crystal, symmetry, method, alloy formation enthalpy from the Pa-3 parent compounds MgTe2 and CaTe2 [meV per atom]
Ca3MgTe8, "R-3, no. 148", r²SCAN, 6.386